Ti5Ge3 in P63/mcm was studied in r2SCAN meta-GGA, where its √⟨u_c²⟩ of Ti at 298 K equals 0.071 Å, its root-mean-square displacement of titanium perpendicular to the c axis at 298 K equals 0.067 Å, its √⟨u_c²⟩ of Ge at 298 K equals 0.073 Å and its root-mean-square displacement of germanium perpendicular to the c axis at 298 K equals 0.063 Å.

Within r2SCAN meta-GGA, orthorhombic CuS4ScZr in Imma, No. 74 is found to have a root-mean-square displacement of copper atoms along a at 298 K of 0.103 Å, a root mean square displacement (RMSD) of Cu along the crystallographic b axis at 298 K of 0.109 Å, a √⟨u_c²⟩ of Cu at 298 K of 0.106 Å, a root-mean-square displacement of scandium atoms along a at 298 K of 0.092 Å, a root mean square displacement (RMSD) of Sc along the crystallographic b axis at 298 K of 0.084 Å and a √⟨u_c²⟩ of Sc at 298 K of 0.089 Å.

orthorhombic AuCdRbS2 in Pcca, No. 54 was studied in r2SCAN+rVV10, where its root-mean-square displacement of gold atoms along a at 298 K equals 0.142 Å, its root mean square displacement (RMSD) of Au along the crystallographic b axis at 298 K equals 0.147 Å, its √⟨u_c²⟩ of Au at 298 K equals 0.173 Å, its root-mean-square displacement of sulfur atoms along a at 298 K equals 0.147 Å, its root mean square displacement (RMSD) of S along the crystallographic b axis at 298 K equals 0.151 Å and its √⟨u_c²⟩ of S at 298 K equals 0.155 Å.

Within r2SCAN meta-GGA, orthorhombic magnesium dititanate in Cmc21, No. 36 is found to have a root-mean-square displacement of oxygen atoms along a at 298 K of 0.092 Å, a root mean square displacement (RMSD) of O along the crystallographic b axis at 298 K of 0.075 Å and a √⟨u_c²⟩ of O at 298 K of 0.074 Å.

monoclinic CoMnO6Sc2 in P21/c, No. 14 was studied in r2SCAN+U, where its root-mean-square displacement of scandium atoms along a at 298 K equals 0.069 Å, its root mean square displacement (RMSD) of Sc along the crystallographic b axis at 298 K equals 0.062 Å, its √⟨u_c²⟩ of Sc at 298 K equals 0.081 Å, its root-mean-square displacement of oxygen atoms along a at 298 K equals 0.075 Å, its root mean square displacement (RMSD) of O along the crystallographic b axis at 298 K equals 0.072 Å and its √⟨u_c²⟩ of O at 298 K equals 0.084 Å.

Within r2SCAN+U, CaFeP2O7 in P-1 is found to have a root-mean-square displacement of phosphorus atoms along a at 298 K of 0.069 Å, a root mean square displacement (RMSD) of P along the crystallographic b axis at 298 K of 0.075 Å, a √⟨u_c²⟩ of P at 298 K of 0.079 Å, a root-mean-square displacement of oxygen atoms along a at 298 K of 0.091 Å, a root mean square displacement (RMSD) of O along the crystallographic b axis at 298 K of 0.098 Å and a √⟨u_c²⟩ of O at 298 K of 0.103 Å.

Within r2SCAN meta-GGA, monoclinic CuLa2S4 in P21/c, No. 14 is found to have a root-mean-square displacement of lanthanum atoms along a at 298 K of 0.097 Å, a root mean square displacement (RMSD) of La along the crystallographic b axis at 298 K of 0.085 Å, a √⟨u_c²⟩ of La at 298 K of 0.103 Å, a root-mean-square displacement of copper atoms along a at 298 K of 0.170 Å, a root mean square displacement (RMSD) of Cu along the crystallographic b axis at 298 K of 0.181 Å and a √⟨u_c²⟩ of Cu at 298 K of 0.111 Å.

tetragonal FGaO in P41212, No. 92 was studied in r2SCAN meta-GGA, where its √⟨u_c²⟩ of Ga at 298 K equals 0.063 Å, its root-mean-square displacement of gallium perpendicular to the c axis at 298 K equals 0.085 Å, its √⟨u_c²⟩ of O at 298 K equals 0.071 Å, its root-mean-square displacement of oxygen perpendicular to the c axis at 298 K equals 0.093 Å, its √⟨u_c²⟩ of F at 298 K equals 0.081 Å and its root-mean-square displacement of fluorine perpendicular to the c axis at 298 K equals 0.109 Å.